DFT results

a-InGaZnO4 cooled at a rate of 270 × 10¹² K/s, O atom (bonded to 2 In and 1 Ga; 2.63 Å from the defect) at an O vacancy (charge 0; the missing O was bonded to 1 In and 2 Ga; nearest metals Ga at 1.4 Å, Ga at 1.5 Å, In at 2.3 Å, In at 3.3 Å and In at 3.7 Å) | LAK on r²SCAN geometries (remark: such values missed their lab check; a learned potential made the glass; includes a lasting rearrangement of the glass) | oxygen-17 quadrupolar coupling C_Q 4.11 MHz